Calculated properties

HSE predicts that Cu$_{2}$CdSiTe$_{4}$ [#42] has a length of lattice vector a of 8.711 Å, a unit cell dimension b of 8.715 Å, a c of 11.90 Å, a crystallographic density D$_{x}$ of 5.718 g/cm³, a nearest-neighbor distance averaged over all atoms of 2.590 Å and an average bond length from Cd to its 4 closest atoms of 2.849 Å. When Cu2CdSiTe4 (stannite, I-42m) is measured, the density is 5.86 g/cm³ (300 K, X-ray).